DFT results

With PET-OMAD-S+D3(BJ) (machine-learned potential), we obtain for stishovite (silicon dioxide) in P4₂/mnm (at 8 gigapascals) an enthalpy relative to the Ibam structure of -570.3 meV/atom.